r²SCAN+rVV10 run on vacancy-compensated Sr-doped HfO2 (monoclinic, P21/c) with 3.12% Sr on cation sites and 1.56% vacancies on O sites, epitaxial constraint: polar phase (001), biaxial strain +3%, orientation of lowest energy for this phase, 1 SQS, Hf31SrO63 finished: effective coordination number of Sr = 5.7, mean bond length of Sr = 2.391 Å, effective coordination number of Hf = 6.5, mean bond length of Hf = 2.127 Å, effective coordination number of O = 3.4, mean bond length of O = 2.132 Å
r²SCAN+rVV10 run on Pca2₁ ZrO2 with 6.25% Sr on cation sites, compensated by vacancies on 3.12% of O sites, (001) layer biaxially strained by 0%, one Zr30Sr2O62 quasirandom cell, no configurational averaging finished: effective coordination number of Sr = 6.2, mean bond length of Sr = 2.456 Å, effective coordination number of Zr = 6.5, mean bond length of Zr = 2.139 Å, effective coordination number of O = 3.3, mean bond length of O = 2.142 Å
r²SCAN+rVV10 run on Ruddlesden-Popper Sr3Ti2O7 with 2 Ca for Sr in 2 formula units, lowest arrangement found, stress-free, space group Cc (remark: not checked against measurements) finished: effective coordination number of Sr = 9.7, largest displacement of Sr from its ideal site = 0.08 Å, mean bond length of Ti = 1.951 Å, shortest bond of Ti = 1.903 Å, effective coordination number of Ti = 5.9, largest displacement of Ti from its ideal site = 0.12 Å
r²SCAN+rVV10 run on Pca2₁ ZrO2 with 3.12% Sr on cation sites, compensated by vacancies on 1.56% of O sites, epitaxial constraint: polar phase (111), biaxial strain +2%, orientation of lowest energy for this phase, 1 SQS, Zr31SrO63 finished: effective coordination number of Sr = 6.3, mean bond length of Sr = 2.457 Å, effective coordination number of Zr = 6.5, mean bond length of Zr = 2.150 Å, effective coordination number of O = 3.3, mean bond length of O = 2.152 Å